When a complex of the F interstitial and Si-site Al in α-quartz O2Si (net spin 0 μB at charge 0 and 1 μB at charge -1) is calculated with HSE06 (remark: the same atoms are lower as another defect; a lower electronic state was found; the carrier changes its orbital on the way; one vibration describes it poorly; such barriers missed their lab check, and real ones can be far lower), the Marcus-theory energy barrier to electron capture, initial charge 0 is 0.16 eV, the classical barrier to hole trapping by the defect in charge state -1, from configuration-coordinate curves is 0.10 eV and the Marcus barrier height for hole trapping at the defect with charge -1 is 0.13 eV.
When a substitutional Sc atom in cubic diamond (C) (net spin 1 μB at charge 0 and 0 μB at charge -1) is calculated with DD-r²SCAN (remark: a lower electronic state was found; such barriers missed their lab check, and real ones can be far lower), the Marcus barrier height for hole trapping at the defect with charge -1 is 1.45 eV.
We ran DD-r²SCAN on Ti-site Fe in anatase O2Ti (I41/amd) (net spin 3 μB at charge +1 and 4 μB at charge 0) (remark: the same atoms are lower as another defect; such barriers missed their lab check, and real ones can be far lower) and found that its Marcus-theory energy barrier to electron capture, initial charge +1 is 0.92 eV.
We ran HISS on a complex of a missing O atom and In-site Mg in bixbyite In2O3 (Ia-3) (on the In site with 6 O neighbours at a mean 2.19 Å, net spin 1 μB at charge +2 and 0 μB at charge +1, in a metastable form at charge +1) (remark: from an extrapolated curve; such barriers missed their lab check, and real ones can be far lower) and found that its Marcus-theory energy barrier to electron capture, initial charge +2 is 0.39 eV.